an isolated pair of neutral Ca and Cs atoms, lowest electronic state found, relative to the separate atoms; scalar-relativistic MP2 (remark: not checked against measurements); interaction energy ΔE_int at 2.8 Å 1.946 eV; interaction energy ΔE_int at 3 Å 1.359 eV; interaction energy ΔE_int at 3.25 Å 0.824 eV; interaction energy ΔE_int at 3.5 Å 0.465 eV; interaction energy ΔE_int at 3.75 Å 0.240 eV; interaction energy ΔE_int at 4 Å 0.113 eV
isolated neutral Ca–Mo atom pair, state: lowest found, energy reference: free atoms; scalar-relativistic LDA (remark: not checked against measurements); interaction energy ΔE_int at 2 Å 0.156 eV; interaction energy ΔE_int at 2.2 Å -0.490 eV; interaction energy ΔE_int at 2.4 Å -0.769 eV; interaction energy ΔE_int at 2.6 Å -0.781 eV; interaction energy ΔE_int at 2.8 Å -1.030 eV
isolated neutral Hf–Re atom pair, state: lowest found, energy reference: free atoms; scalar-relativistic ωB97M-V (remark: not checked against measurements); interaction energy ΔE_int at 0.45 Å 7149.5 eV; interaction energy ΔE_int at 0.5 Å 5024.3 eV; interaction energy ΔE_int at 0.6 Å 2545.8 eV; interaction energy ΔE_int at 0.7 Å 1364.7 eV; interaction energy ΔE_int at 0.8 Å 767.4 eV; interaction energy ΔE_int at 0.9 Å 442.5 eV
isolated neutral Na–K atom pair, state: lowest found, energy reference: free atoms; scalar-relativistic MP2 (remark: not checked against measurements); interaction energy ΔE_int at 0.125 Å 10550.5 eV; interaction energy ΔE_int at 0.15 Å 7732.2 eV; interaction energy ΔE_int at 0.2 Å 4491.3 eV; interaction energy ΔE_int at 0.25 Å 2819.2 eV; interaction energy ΔE_int at 0.3 Å 1894.5 eV; interaction energy ΔE_int at 0.35 Å 1351.1 eV
isolated neutral O–Cu atom pair, state: lowest found, energy reference: free atoms; scalar-relativistic MP2 (remark: not checked against measurements); interaction energy ΔE_int at 0.125 Å 11087.2 eV; interaction energy ΔE_int at 0.15 Å 7990.2 eV; interaction energy ΔE_int at 0.2 Å 4521.4 eV; interaction energy ΔE_int at 0.25 Å 2810.8 eV; interaction energy ΔE_int at 0.3 Å 1882.4 eV; interaction energy ΔE_int at 0.35 Å 1312.9 eV
isolated neutral Br–La atom pair, state: lowest found, energy reference: free atoms; scalar-relativistic MP2 (remark: not checked against measurements; less sure, as one determinant describes the pair poorly); interaction energy ΔE_int at 1.4 Å 54.20 eV
isolated neutral Mg–Si atom pair, state: lowest found, energy reference: free atoms; scalar-relativistic PBE0 (remark: not checked against measurements); interaction energy ΔE_int at 0.8 Å 103.8 eV; interaction energy ΔE_int at 0.9 Å 67.24 eV; interaction energy ΔE_int at 1 Å 45.72 eV; interaction energy ΔE_int at 1.1 Å 32.34 eV; interaction energy ΔE_int at 1.2 Å 23.51 eV; interaction energy ΔE_int at 1.3 Å 17.32 eV
isolated neutral B–Ar atom pair, state: lowest found, energy reference: free atoms; scalar-relativistic PBE0 (remark: not checked against measurements); interaction energy ΔE_int at 0.07 Å 11572.3 eV; interaction energy ΔE_int at 0.1 Å 6862.8 eV; interaction energy ΔE_int at 0.125 Å 4836.9 eV; interaction energy ΔE_int at 0.15 Å 3592.7 eV; interaction energy ΔE_int at 0.2 Å 2189.2 eV; interaction energy ΔE_int at 0.25 Å 1428.0 eV